First-principles data

Sc6PdGa3 intermetallic in P2_1/m, monoclinic by DFT (r2SCAN) => Pd local moment 0.04 Bohr magnetons
CeGd3S4 (cerium gadolinium sulfide) in C2/m, monoclinic by DFT (r2SCAN) => Ce local moment -1.01 Bohr magnetons
ZrTiCoIr intermetallic in F-43m, cubic by DFT (r2SCAN) => Zr local moment -0.04 Bohr magnetons, Ti local moment 0.10 Bohr magnetons, Co local moment 1.66 Bohr magnetons, Ir local moment 0.20 Bohr magnetons
GdFeB4 in Pbam by DFT (r2SCAN) => Gd local moment 6.96 Bohr magnetons, Fe local moment -1.74 Bohr magnetons
CsMnZrSe3 in Cmcm by r2SCAN+rVV10 => Mn local moment 3.91 Bohr magnetons, Zr local moment -0.31 Bohr magnetons
Sc6FeAg2 in Amm2 by DFT (r2SCAN) => Fe local moment -2.06 Bohr magnetons
SrCoGe2 in R-3m by DFT (r2SCAN) => Co local moment 1.01 Bohr magnetons
HfNi8 intermetallic in I4/mmm, tetragonal by DFT (r2SCAN) => Hf local moment -0.11 Bohr magnetons